First-principles data

Compound, Symmetry, System, Functional, Remark, Result
non-crystalline In–Ga–Zn oxide with [In]:[Ga]:[Zn] = 2:1:1, -, "In atom (bonded to 6 O at 2.03 to 2.40 Å), quenched structure 4, no defects", LAK on r2SCAN geometries, "such values missed their lab check, which had only other elements; a learned potential made the glass", ¹¹⁵In C_Q 302 MHz
gas-phase dissociative ionization e⁻ + MnCp(OH) → MnCp + OH⁺ + 2 e⁻, -, -, ωB97M-V//ωB97X-D3(BJ), not checked against measurements, thermodynamic threshold (T = 0 K) 17.23 eV
"the aqueous cleavage of the Sn-O bond of Sn(OH)3-OIn(OH)2(H2O) (a cluster model of an oxide of In, Ga, Zn or Sn, such as IGZO or ITO) by HF2⁻", -, "3 further explicit waters, etchant at 1 mol/L, a path on which the metal first binds the new group", ωB97M-V/SMD//B3LYP-D4, "this method missed its lab check; the metal has fewer neighbors than in many solids, so may react far more easily than its film; the metal may hold too few waters; ωB97M-V's barriers on metals are below measured ones; forms with a further bridge, which can be much lower, were left out", "electronic part (gas phase) of the Gibbs activation barrier at 25 °C 27.6 kJ/mol; continuum solvation contribution to ΔG‡ at 25 °C 25.1 kJ/mol; ΔZPE term of the free-energy barrier ΔG‡ at 25 °C 0.3 kJ/mol; thermal enthalpy correction to ΔG‡ (excluding ZPE) at 25 °C -0.9 kJ/mol; ΔG‡ − ΔH‡ at 25 °C (entropic term, −TΔS‡) 2.1 kJ/mol"
gaseous Si(nBu)Cl2, -, name: butyldichlorosilicon, B2GP-PLYP-D3(BJ)//ωB97X-D3(BJ), not checked against measurements, IE_v 8.10 eV; adiabatic ionization energy 6.75 eV; electron affinity (vertical) 1.21 eV; E(neutral) − E(anion) at the anion's equilibrium geometry 2.88 eV
scandium trialuminide (Al₃Sc), Pm-3m, "freestanding 0.61-nm-thick (100)-oriented thin film, 3 atomic layers, Al-terminated on both sides, ordered F adlayer of 6 atoms/nm² on the top surface", r2SCAN, -, adsorption height of F relative to the highest film atom 1.28 Å; d_min(F_ads–Al) 1.90 Å
gaseous NbO(OH)2⁻, -, "singlet, anion of: dihydroxooxoniobium", B2GP-PLYP-D3(BJ)//ωB97X-D3(BJ), -, "singlet–triplet splitting ΔEST (triplet minus singlet, no ZPE) 0.49 eV"
"initially bare MgO(100), after adsorbing 0.7 HBr per nm²", -, 1.41 nm² cell, RPBE//r2SCAN+rVV10, -, "vacuum level shift relative to the unmodified surface, referenced to the electrostatic potential deep in the slab 0.98 eV"
"aqueous cleavage of the In-O bond of In(OH)2(H2O)-OZn(OH)(H2O)2 (a cluster model of an oxide of In, Ga, Zn or Sn, such as IGZO or ITO) by H3PO4", -, "3 additional explicit waters, etchant concentration 1 mol/L, via initial coordination of the entering group to the metal", r2SCAN-D4/SMD//B3LYP-D4, "this method missed its lab check; the change with temperature is unreliable; the metal has fewer neighbors than in many solids, so may react far more easily than its film; the metal may hold too few waters; ωB97M-V's barriers on metals are below measured ones; forms with a further bridge, which can be much lower, were left out", log10 of the Eyring rate constant per bond (s⁻¹) at 80 °C and 1 M etchant 8.9; log10 of the Eyring rate constant per bond (s⁻¹) at 160 °C and 1 M etchant 9.7
Ga₂O₃ with an amorphous structure, -, "one H2 molecule, at the bottleneck of one simulation cell, within a ring of 5 Ga and 5 O, centered 1.58 Å from the nearest atom of the unperturbed glass, shortest contact H···O 1.95 Å", r2SCAN on r2SCAN+rVV10 geometries, "not checked against measurements; a learned potential made the glass; bonds of the glass change; for the intact gas, which may also react with the glass", "permeation activation energy EP (maximum along the most favorable pathway through the glass, measured from the free gas) 1.90 eV; migration barrier from the lowest-energy site to the highest saddle point on the most favorable path through the glass 1.90 eV"
anti-aligned SnS₂-on-GaSe bilayer in the AbbA CbA registry, -, "stacking written from the bottom layer up, anion sites capitalized, lattice mismatch fully accommodated by strain", LDA, not checked against measurements, valence band edge referenced to the upper vacuum level -6.041 eV; conduction band edge with respect to the vacuum level above the slab -5.468 eV
"SiOCH model surface of methylated a-SiO₂ (2.8 Si-CH₃/nm², 1.4 OH/nm²)", -, "benzaldehyde adsorbed, surface cell area 1.45 nm², p = 10 Pa", transition-state theory on optB88-vdW//r2SCAN+rVV10, "not checked against measurements; a lower, reacted state exists; one patch of a glass that a learned potential made; the slab may have a lower form", "log₁₀ of the equilibrium fractional surface coverage of the undissociated molecule at 250 °C, reactions excluded -4.6"
"Be,O-codoped wurtzite GaN with 2.08% of the cation sites occupied by Be and 2.08% of the anion sites by O", -, "σ = 0, single SQS configuration, Ga₄₇BeN₄₇O", r2SCAN+rVV10, -, mean Bader net atomic charge on gallium 1.67 e; mean Bader net atomic charge on beryllium 1.74 e; mean Bader net atomic charge on nitrogen -1.68 e; mean Bader net atomic charge on oxygen -1.37 e